First-principles data

Q: What does r2SCAN+rVV10 give for a surface Hf atom (bonded to 6 O, and to O of the adsorbate; 1.6 Å below the adsorbate-free surface's top heavy atom; one of 3 alike) beside intact adsorbed Co(CO)3(NO) on hydroxylated m-HfO₂(1̄11) with terminal and bridging OH coverages of 2.3 and 2.3 nm⁻² (coverage 0.76 × 10¹⁴ cm⁻²) (remark: a bond of the surface opens)?
A: The min. Hf-O bond distance is 2.07 Å, the largest bond length d(Hf–O) is 2.28 Å and the distance from surface Hf to the bonded O atom of the adsorbate is 2.26 Å.